| Compound | Space group | System | Theory | Remark | Result |
|---|---|---|---|---|---|
| CsScGeSe4 | I-4 | - | G0W0 with the Bethe-Salpeter equation (from r²SCAN) | estimated for the indirect exciton, with the direct one at 3.06 eV | calculated optical gap by G0W0 and the Bethe-Salpeter equation 2.93 eV |
| (21-30) Ni12Al11Si surface | P-3m1 | nonmagnetic calculation | r2SCAN | - | surface energy 1.9 J/m2 |